| Compound | Symmetry | System | Method | Remark | Result |
|---|---|---|---|---|---|
| MoC (molybdenum monocarbide) | P-6m2, #187 | Sn diffusing interstitially | DFT (r2SCAN) | - | Q_Bader(Sn), lowest-energy state 0.11 e; Sn magnetic moment in the lowest-energy configuration 0 Bohr magnetons; defect relaxation volume in the ground state 23.1 Å^3; minimum Sn-Mo distance in the ground state 2.42 Å; minimum Sn-C distance in the ground state 2.86 Å |
| otherwise H-covered 3C-SiC(001)-2×1 | - | reaction SiH2Cl* + H* → SiH2* + HCl(g) (elimination from an adsorbed fragment; the group's Cl leaves with the other site's H, and its Si atom bonds to that site) at the two atoms of one dimer (Si-SiH2Cl and Si-H), 1.52 nm² cell | r2SCAN+rVV10 | other bonds change too | R(Cl-H) in the transition-state geometry, new bond 1.69 Å; d(Si–Si) at the TS (bond formed) 2.43 Å; d(Si–Cl) at the TS (bond cleaved) 2.97 Å; d(Si–H) at the TS (bond cleaved) 1.69 Å; lower bound on the imaginary vibrational wavenumber of the transition state 657 cm-1 |
| GaAs(110), with one OH on each top Ga and one H on each top As | - | etch step *Ga + *OH + HF(g) + NH3(g) → *Ga-F + H2O(g) + NH3(g) (HF turning OH into H2O, with NH3 as the proton's relay), 1.35 nm² cell | r2SCAN+rVV10 | not checked against measurements; the surface is metastable, as it has a lower form | combined adsorption energy of the two reactant molecules before reaction (negative = exothermic) -1.39 eV; E_rxn, isolated reactants to isolated products -0.40 eV; ΔE_rxn (separated reactants → adsorbed products, before desorption) -1.70 eV; total desorption energy of both volatile products 1.30 eV |
| Al(CH3)2 coadsorbed with a pre-existing Cp adlayer (3.0 per nm²) on Al/Sc-terminated Al3Sc(111) | - | 2.03 nm² cell | r2SCAN+rVV10//rev-vdW-DF2 | the same calculation in rev-vdW-DF2 missed its lab check on clean surfaces; the surface itself rearranges; may include a further rebuilding of the surface; the clean surface's cell may differ in width | ΔΔE_ads vs. clean surface (positive = weaker binding) 0.31 eV |
| surface reaction Hf(NH3)I_ads → Hf(NH3)_ads + I_ads on HfN(100), Hf/N termination | - | - | rev-vdW-DF2 | this method missed its lab check; the top lies below the separated reactants or products | reaction barrier measured from the adsorbed reactant 0.34 eV |
| amorphous As2Se3 | - | one N2 molecule, at one cell's lowest site, centred 3.27 Å from the nearest atom of the undisturbed glass, closest contact N to Se 3.38 Å, at rest | r2SCAN+rVV10 | a learned potential made the glass | net charge of the molecule from Bader analysis -0.05 e; bond distance within the molecule 1.113 Å; maximum displacement magnitude among the glass matrix atoms 0.34 Å; deformation energy of the glass 0.05 eV |
| α-cristobalite SiO2(101) with 4.9 single silanols per nm² | - | band of the bend of OH bonded to Si (mixed with the Si-O stretch of OH bonded to Si; motion of the slab's own bonds; 2 modes per cell) at the reacting site before the step O-H* + HfI4 → O-HfI3* + HI, 1.6 nm² cell | DFT (PBEsol) | such values missed their lab check in r2SCAN+rVV10 | intensity-weighted mean harmonic frequency 992 cm-1 |
| hydroxylated m-HfO2(-111) with 2.3 terminal OH, 2.3 bridging OH and 2.3 H2O per nm² | - | Cl atom (bonded to Hf of the surface; accepting an H bond from O; Cl-surface Hf 2.56 Å) of reacted Si2Cl6 (split into Cl4Si2 (on O) and 2 × Cl (on Hf)), coverage 0.76 per nm² | PBEsol ΔSCF on r2SCAN+rVV10 geometries | its lab check passed, but had no case like this; other products may be lower | binding energy Eb of the chlorine 2p3/2 level with respect to the vacuum level of the surface without adsorbates (calibrated to one measured line) 202.72 eV |
| an O vacancy holding one H in amorphous Sn-Zn oxide (Sn:Zn = 2:1) | - | mean over sites | HISS + transition-state theory with r2SCAN prefactors | a learned potential made the glass; not checked against measurements; in r2SCAN it would probably ionise first at some sites | log10(rate/s⁻¹) at T = 100 °C, hydroxyl formation from H bound to metal, lowest-barrier hop, defect charge +1 -2.9; log10(rate/s⁻¹) at T = 250 °C, hydroxyl formation from H bound to metal, lowest-barrier hop, defect charge +1 1.7; log10(rate/s⁻¹) at T = 400 °C, hydroxyl formation from H bound to metal, lowest-barrier hop, defect charge +1 4.3 |
| W (wolfram) | Pm-3n, #223 | vacancy-mediated migration of Zn, on W's site, paired with a vacancy of W | DFT (r2SCAN) | this method missed its lab check on differences between solutes | diffusion activation energy at the equilibrium vacancy concentration 6.61 eV; extrinsic diffusion activation energy (fixed vacancy concentration) 2.85 eV |
| Mo2N (dimolybdenum nitride) | I4_1/amd, #141 | Ge_i | DFT (r2SCAN) | not checked against measurements; the host's order may not be its lowest; the perfect host can distort, which makes this less sure; the ideal crystal is unstable in this method; a lower, disordered structure isn't counted | E_sol(Ge) vs. bulk Ge 4.02 eV |
| gas-phase reaction Co(Me-amd)3 + H2O → Co(OH)(Me-amd)2 + HMe-amd | - | Me-amd: N,N'-dimethylacetamidinato | transition-state theory on ωB97M-V//PBE0-D3(BJ) | not checked against measurements; the saddle lies below the separated products; the products need a change of spin; the barrier from the reactants' complex may be much higher | log10 of the pseudo-first-order rate constant in s⁻¹ at 100 Pa of co-reactant and 200 °C -2.5; log10 of the pseudo-first-order rate constant in s⁻¹ at 100 Pa of co-reactant and 300 °C -1.5; log10 of the pseudo-first-order rate constant in s⁻¹ at 100 Pa of co-reactant and 400 °C -0.8 |
| solid-state Yb2(C5H5)4(NH2)2 | - | molecular crystal, space group I222 | rev-vdW-DF2 | - | mean distance between bonded ytterbium and carbon atoms 2.618 Å; mean distance between bonded ytterbium and nitrogen atoms 2.298 Å; mean bridged Yb–Yb separation 3.474 Å; shortest intermolecular carbon–hydrogen contact distance 2.58 Å; shortest intermolecular H···H distance 2.27 Å; shortest intermolecular C···C distance 3.58 Å |
| amorphous SiBCN (hydrogen content 8 at.%, cell composition Si28B24N54C8H10) | - | reaction Si-C + CH3OH → Si-OCH3 + H-C of one molecule with one Si-C bond, at one 1.9 Å bond picked as typical, with the attacked Si bonded to 2 N and 2 C, and the leaving C to 2 B and 2 Si at angles of 95°, 115° and 130° to the bond | r2SCAN+rVV10 | barely checked against measurements; the glass is a bond-switching model; other bonds change too; this glass's gap and easiest reactions may be those of defects; probably about 0.2 eV too low, to judge by coupled cluster on molecules; includes the molecule's move from another atom, where it may react more easily; the attacked bond doesn't fully break | activation energy relative to the molecule's lowest-energy state next to the bond 2.58 eV |
| Al2O3-covered GaN(0001) | - | Al atom (bonded to 1 H at 1.66 Å and 5 O at 1.80 to 2.01 Å; bonded to the added H; 3.6 Å into the amorphous Al2O3 from the interface at the N face (000-1) of GaN) at interstitial H (charge -1; 3.2 Å into the amorphous Al2O3 from the interface at the N face (000-1) of GaN) in a stack | HSE06 ΔSCF | atoms' shifts narrowly missed their lab check; one small model of the interface; the glass has partly ordered; includes a wider rearrangement of the stack; the frozen core made Al's shifts 12% off in test molecules | Al 2p binding energy shift with respect to the same atom without the defect -0.91 eV |
| hydrogenated amorphous silicon carbide (a-SiC:H, 42 at.% H, Si40C44H60 cell) | - | reaction Si-C + HCl → Si-Cl + H-C of one molecule with one Si-C bond, at one 1.88 Å bond picked for a low transition state, with the attacked Si bonded to 3 C and 1 Si, and the leaving C to 2 H and 2 Si at angles of 111°, 111° and 112° to the bond | PBE0-D3(BJ) on r2SCAN+rVV10 geometries | not checked against measurements; the glass is a bond-switching model | encounter complex energy relative to the infinitely separated molecule and glass -0.35 eV |
| atomic N on mono-F-terminated Si(111) | - | coverage 0.87 per nm² | ωB97M-V//r2SCAN+rVV10 | not checked against measurements; an idealized termination | adsorption energy, negative when adsorption is favourable -4.39 eV; E(adsorbate/surface) − E(surface) − ½E(N2) 0.62 eV |
| lone Fe ad-atom on Cu(100) | - | - | r2SCAN+rVV10 | this method missed its lab check on barriers | lowest hopping diffusion barrier 0.547 eV; adatom–substrate atom exchange barrier 0.826 eV |
| an O vacancy holding one H in amorphous In-Ga-Zn oxide (In:Ga:Zn = 4:1:1) | - | mean over sites | HSE06 + transition-state theory with r2SCAN prefactors | a learned potential made the glass; not checked against measurements; in r2SCAN it would probably ionise first at some sites | log10(rate/s⁻¹) at T = 100 °C, hydroxyl formation from H bound to metal, lowest-barrier hop, defect charge +1 -1.7 |
| the aqueous reaction C6H5F3Si (SMILES F[Si](F)(F)c1ccccc1) + H2O → SiF3(OH) + C6H6 (SMILES c1ccccc1) | - | undissociated molecules at 1 mol/L in pure water, no explicit solvent | LC-ωPBE-D3(BJ)/SMD//B3LYP-D4 | checked against only a few measurements | ΔG at 25 °C -95.0 kJ mol⁻¹ |
| hydroxylated anatase TiO2(001), with 4.7 terminal OH per nm² | - | surface Ti atom (bonded to 6 O; 1.5 Å below the adsorbate-free surface's top heavy atom) beside intact adsorbed MoF6, coverage 0.78 per nm² | HSE06 ΔSCF on r2SCAN+rVV10 geometries | its lab check passed, but had no case like this; the real surface's full reconstruction is left out; its calibration, in a metal, may not carry over; at best metastable, as a reacted form is lower; less sure for a transition metal in a compound | binding energy Eb of the titanium 2p3/2 level with respect to the vacuum level of the surface without adsorbates (calibrated to one measured line) 463.75 eV |
| zero-bias MIM junction of FE Hf0.5Zr0.5O2(001) (Pca2_1) with W(110) on both sides | - | 8 cation planes thick, ordered alloy, bcc W strained to fit the film, abrupt single-domain model, polarization counted from cubic fluorite, polarized from bottom to top, with one added O atom between cation planes 2 and 3 from the bottom, one per 79 Å², neutral cell, planes counted from the interface that the polarization points away from | r2SCAN+rVV10 | not checked against measurements; the added atom left the layer that it was put in | band shift due to the defect at cation plane 1, relative to EF 0.39 eV; band shift due to the defect at cation plane 2, relative to EF 0.55 eV; band shift due to the defect at cation plane 3, relative to EF 0.59 eV; band shift due to the defect at cation plane 4, relative to EF 0.58 eV; band shift due to the defect at cation plane 5, relative to EF 0.45 eV; band shift due to the defect at cation plane 6, relative to EF 0.32 eV |
| TiSi2 (titanium disilicide) | Cmcm, #63 | W_i | PBEsol on r2SCAN geometries | not checked against measurements | E_sol(W) vs. bulk W 4.61 eV |
| pristine (010) facet of β-phase Ga2O3 | - | N atom (bonded to 2 C and Hf, and to Ga of the surface; N-C 1.49 to 1.50 Å, N-Hf 2.22 Å, N-surface Ga 2.02 Å) of intact adsorbed Hf(NMe2)4, coverage 0.73 per nm² | r2SCAN+rVV10 | the surface is metastable, as it has a lower form; partly dissociated, with a bond stretched by over 18%; a bond of the surface opens | height along the surface normal, measured from the adsorbate-free slab's topmost heavy atom 1.7 Å |